Computed values

- CaLaCuTe<sub>2</sub>Se (#63): r2SCAN+SOC r2SCAN band gap with spin-orbit coupling 0.84 eV
- Sc3MgO (Cmcm): r2SCAN ε′(633 nm) -3.3, dielectric loss factor ε″ at 633 nm wavelength 12
- HfNbFe<sub>2</sub> (#225): r2SCAN Fermi-level density of states g(E<sub>F</sub>) in the presence of SOC 0.66 per eV per atom, E<sub>coh</sub> (SOC) 5.44 eV atom⁻¹
- Na2LiIrH6 (P-3m1): r2SCAN mean net atomic charge of Na from Bader analysis 0.86 e, mean net atomic charge of Li from Bader analysis 0.88 e, mean net atomic charge of Ir from Bader analysis -0.08 e, mean net atomic charge of H from Bader analysis -0.42 e